Crystal  Symmetry  Case  Theory  Result
GaAlO3  P63/mmc  temperature: 300, grain: 20  r2SCAN  largest eigenvalue of κ_lat (r2SCAN, phonon BTE, T = 300 K) 11.97 W/(m K); mean κ_lat at room temperature with no phonon–isotope scattering (r2SCAN phonon BTE) 11.94 W/(m K); Γ_4ph/Γ_total of heat-carrying phonons at room temperature (r2SCAN, BTE) 3.8 %; thermal-conductivity-weighted median phonon mean free path at room temperature from r2SCAN BTE calculations 14.0 nm; a-axis lattice thermal conductivity at room temperature (r2SCAN, phonon BTE) 11.83 W/(m K); lattice thermal cond. κ_latt ∥ b (T = 300 K, r2SCAN, Boltzmann eq.) 11.83 W/(m K)
ZnGaAlSiN4  I-4  temperature: 600, bands: hse06, doping: 21  Boltzmann transport at a constant relaxation time (r²SCAN's bands fitted to HSE06's, with spin-orbit coupling)  peak thermoelectric power factor (PF) for electrons at 600 K with a constant relaxation time of 10 fs 12.9 μW/(cm K²); maximum n-type power factor along the best axis at 600 K (τ = 10 fs) 14.1 μW/(cm K²); n-type PF_best/PF_worst at 600 K and the optimal doping for the best axis 1.3; p-type Seebeck coefficient S (CRTA, p = 10²¹ cm⁻³, T = 600 K) 237 uV/K; hole conductivity effective mass at p = 10²¹ cm⁻³ and 600 K 2.46 m_e; Fermi surface complexity factor at a hole concentration of 10²¹ cm⁻³ and 600 K 4.4
PdAs2Te2  R-3m  -  rev-vdW-DF2  mean atomic volume 24 Å3/atom
Ti4AlSiN2  Pmmn  spin-orbit: if heavy  r2SCAN  line resistivity at 8 nm linewidth and 300 K (square cross-section, r2SCAN with any spin-orbit coupling correction) 23.6 μΩ-cm
famatinite-type Ga3AlAs4  -  -  r²SCAN+rVV10  mean atomic volume 23 Å3/atom
MgNi3Rh3P4  P-6m2  -  r²SCAN, harmonic  r²SCAN maximum phonon frequency ω_max 430 cm-1; minimum r2SCAN phonon frequency at cell-doubling zone-boundary points (negative if imaginary) 58 cm-1; r2SCAN first phonon gap ω_top/ω_bottom (no gap = 1) 1; volumetric heat capacity at 298 K in the harmonic approximation (r2SCAN) 2.9 MJ/(m³·K)
wurtzite boron monoarsenide  -  -  an optimally tuned hybrid (PBE-based)  tuned fraction of short-range exact exchange 22.8 %; mean-square spread of the Wannier orbital chosen for optimal tuning 3.07 Å²
Zn2Mn2GeO8  C2/m  temperature: 300  Boltzmann equation in r²SCAN  mean phonon Γ/ω (r2SCAN, 300 K) 1.7 %; coherence fraction κC/(κP + κC) at room temperature from r2SCAN BTE calculations 3.13 %